We ran SevenNet-l3i5+D3(BJ) (machine-learned potential) on SnAg$_{2}$MgSe$_{4}$ (I-42m) and found that its elastic stiffness coefficient c$_{44}$ is 14.17 GPa, its VRH Poisson's ratio is 0.404, its v$_{L}$ (polycrystal) is 3.512 km/s, its transverse sound velocity v$_{t}$ of the polycrystalline aggregate is 1.411 km/s and its elastic-constant Debye temperature T$_{D}$ is 158.2 K. We ran LDA on Zn$_{3}$S$_{2}$Se (P3m1) (ε$_{biax}$ = -1.5% in the (0001) plane) and found that its calculated direct gap E$_{g}$,dir is 1.560 eV. We ran SOGGA11 on AlGaNP (P3m1) (uniaxial strain ∥ [11-20]: -2.25%) and found that its V/N is 15.0 Å³ per atom. When Pt$_{5}$MgP (P4/mmm) is calculated with PBEsol, the electrical resistivity at 300 K is 14.9 micro-ohm cm.